Computed values

formula & space group & theory & result \\
\hline
Sn$_4$Ge$_7$Si & P3m1, #156 & MACE-MPA-0 (machine-learned potential) & C$_{44}$ 23.83 GPa; ν (Hill average) 0.311; Vickers hardness (empirical model) 3.953 GPa; longitudinal wave speed c$_L$ in a polycrystal 4.279 km/s; polycrystalline transverse sound velocity 2.241 km/s; θ$_D$ from elastic constants 249.2 K \\
ordered Mg$_{0.25}$Cd$_{0.5}$Zn$_{0.25}$Se & P-42m, #111 & PET-OMat-S (machine-learned potential) & C$_{44}$ 25.93 GPa; ν (Hill average) 0.325; longitudinal wave speed c$_L$ in a polycrystal 3.870 km/s; polycrystalline transverse sound velocity 1.970 km/s; θ$_D$ from elastic constants 217.8 K \\